{"formula": "wurtzite GaN", "sg": "P63mc", "case": "Mn on Ga's site next to interstitial F, charge -1, spin 2, about Cs symmetry, nucleus: Ga with 4 N at 1.94 to 1.96 Å, 3.2 Å from the atom with the most spin", "xc": "DD-PBE0 on HSE06 geometries", "CQ(⁶⁹Ga) [MHz]": -4.10, "spin density integrated over the atom's Voronoi cell [electrons]": 0.008}
{"formula": "β-gallia", "sg": "C2/m", "case": "Ge_Ga–N_O, charge +1, spin 1/2, on the Ga site with 4 O at a mean 1.84 Å and the O site with 3 Ga at a mean 1.87 Å, about C1 symmetry, nucleus: Ga with 3 O at 1.83 to 1.86 Å and 1 N at 1.91 Å, 1.91 Å from the atom with the most spin", "xc": "r2SCAN on HSE06 geometries", "CQ(⁶⁹Ga) [MHz]": 16.5, "spin density integrated over the atom's Voronoi cell [electrons]": -0.005}